crystal	case	functional	remark	mean Z* of Sn [e]	mean Z* of Zr [e]	mean Z* of O [e]
monoclinic ZrO₂ (P21/c) alloyed with Sn at 6.25% of the metal sites	clamped to the polar phase's (111) plane at -2% biaxial strain, in its own lowest orientation, one quasi-random Zr30Sn2O64 cell	r²SCAN+rVV10	the monoclinic phase is strongly distorted	4.47	5.32	-2.63